Compound	Space group	Case	Theory	Average volume per atom [Å^3/atom]
Ag$_2$CuPO$_4$	P1, #1	-1.6% uniaxial strain along [001]	r2SCAN	12.6